SnAgBaNaS4 in I-4, No. 82
functional: PBEsol
formation enthalpy: -1.0 eV atom⁻¹

NaBrF2 in P63/mmc, No. 194
functional: BEEF-vdW
frequency of the lowest Γ-point optical mode (negative values denote imaginary frequencies): -53.99 cm^-1

Ta3Nb3Cd3Ag in Amm2
functional: r²SCAN
formation enthalpy: 0.1 eV atom⁻¹

Bi2Zr2Sc4ON in I4/mmm, No. 139
functional: PBEsol
frequency of the lowest Γ-point optical mode (negative values denote imaginary frequencies): -34.07 cm^-1

CuPdCa2 in Fm-3m, No. 225
functional: PBEsol
second-order elastic constant C44: 28.07 GPa
ħω_p (directional average): 5.671 eV
direction-averaged ρλ: 12.14 10⁻¹⁶ Ω m²
νH: 0.295
isotropic aggregate VP: 4.180 km/s
polycrystalline transverse sound velocity: 2.254 km/s

Al4Nb2La in I4/mmm, No. 139
functional: HISS+SOC
V/N: 19 Å3/atom

AlZnCuTi in Pmmm, No. 47
functional: PET-OMat-S (machine-learned potential)
formation enthalpy: -0.3 eV atom⁻¹

HfSe2IBr in C2, No. 5
functional: HSE06+D3(BJ)
computed Eg: 1.9 eV

Ru2WTa2 in I4mm, No. 107
functional: r²SCAN
formation enthalpy: -0.1 eV atom⁻¹

In4P3Sb in R3m, No. 160, using the In4As3Sb cell parameters
functional: PET-OMat-S (machine-learned potential)
frequency of the lowest Γ-point optical mode (negative values denote imaginary frequencies): 23.84 cm^-1

SnAl2MgO6 in R3, No. 146, +1.5% (0001) biaxial strain, out-of-plane dimension fixed
functional: HSE06
computed Eg: 4.9 eV

ZrHfCN in P4/mmm, No. 123
functional: r²SCAN
Debye temperature ΘD from the average sound velocity: 633.3 K

Rb2NaInI4 in P2/m
functional: HSE06
formation enthalpy: -1.3 eV atom⁻¹

Sn7Si in I-42m, No. 121
functional: r²SCAN
DOS near EF (about ±0.2 eV): 0.472 states/eV per atom

antifluorite dicalcium stannide, uniaxial [001] strain of +2%
functional: PBEsol
V/N: 35 Å3/atom

AgF3 (silver(III) fluoride) in P6322, No. 182
functional: PBEsol
remark: without LO-TO splitting
highest Γ-point phonon frequency: 502 cm^-1